DFT results

tetragonal Ag3 Mg4 Rh1 in P4/mmm, #123
functional: DFT (r2SCAN)
remark: doubtful: the k-mesh, or the interpolation on it, may be too coarse
unit-cell parameter a: 3.216 Å
cell length c: 13.24 Å